Compound	Space group	Method	Theoretical bandgap energy [eV]
As2 In6 N1 P3	No. 6	LAK	0.00